DFT results

r2SCAN+rVV10 run on BaPb5Sr2Ta4O18 (space group P-6) finished: volume = 15.9 A^3/atom
r2SCAN+D3(BJ)-ATM run on francium hafnium fluoride (Fr2HfF6) (space group P-3m1) finished: static dielectric constant ε0 = 7.3
DFT-PBEsol run on CaYZn intermetallic (space group I4mm) finished: electrical resistivity at 300 K = 88.2 μΩ·cm
PET-OMat-S (machine-learned potential) run on calcium cadmium aluminum oxide (CaCdAl8O14) (space group C2), +1.5% axial strain in the [010] direction finished: volume = 12.8 A^3/atom
DFT (LDA) run on MgTlSbCl6 (space group P312) (remark: doubtful: it relaxed to a cell whose proportions differ from the given one's by over 8%) finished: stiffness matrix element C44 = 9.93 GPa, ν (Hill average) = 0.374, longitudinal sound velocity vl (polycrystalline) = 2.898 km/s, polycrystalline transverse sound velocity = 1.301 km/s, θD from elastic constants = 144.2 K
hybrid DFT (HSE06) run on Rb2NaZnF6 (space group Fm-3m) finished: minimum optical phonon frequency ω_min at the Γ point (imaginary modes negative) = -264.2 cm-1
SOGGA run on Al2TeSe4 (space group I4/m), -2% axial strain in the [110] direction finished: static dielectric constant ε0 = 17.6
PBEsol+DMFT run on Fe7Al2 intermetallic (space group P-3m1), at 9 GPa finished: largest local d moment surviving at long times in the paramagnet = 2.228 μ_B, instantaneous d-shell moment (maximum over sites) = 2.549 μ_B
hybrid DFT (HSE06) run on TiPt6Pd (space group P4/mmm) finished: volume = 15.0 A^3/atom
DFT (r2SCAN) run on ordered Sn0.25Ge0.125Si0.625 (space group P3m1), biaxial ε∥ = -1.6%, (0001) plane finished: minimum optical phonon frequency ω_min at the Γ point (imaginary modes negative) = 49.01 cm-1
DFT (r2SCAN) run on scandium bismuth oxide (Sc2BiO2) (space group I4/mmm), lattice fixed to that of Y2BiO2 (remark: without LO-TO splitting) finished: ω_max(Γ) = 490 cm-1
N12-SX run on MgZn2SSe2 (space group I-4m2) finished: computed band gap = 3.22 eV
rSCAN run on zinc-blende Sn0.5Ge0.5, biaxial ε∥ = -2.25%, (110) plane finished: average DOS within approximately ±0.2 eV of the Fermi level = 0.017 states/eV per atom, E(ε) − E(0) = 11.81 meV/atom, mean biaxial stress (tension positive) = -2.859 GPa
hybrid DFT (HSE06) run on CuAu intermetallic (space group P-3m1), lattice fixed to that of PtAu finished: computed band gap = 0.00 eV
EAM (force field) run on Ni3PtAu4 (space group R-3m) finished: polycrystalline shear modulus in the Voigt-Reuss-Hill approximation = 41.63 GPa, isotropic Young's modulus in the Voigt–Reuss–Hill (VRH) scheme = 115.2 GPa, stiffness matrix element C11 = 235.6 GPa, stiffness matrix element C12 = 137.9 GPa, stiffness matrix element C13 = 126.0 GPa, stiffness matrix element C33 = 235.0 GPa
DFT-PBEsol run on YAP (yttrium orthoaluminate), biaxial ε∥ = -2.4%, (001) plane finished: E(ε) − E(0) = 13.71 meV/atom, mean biaxial stress (tension positive) = -9.324 GPa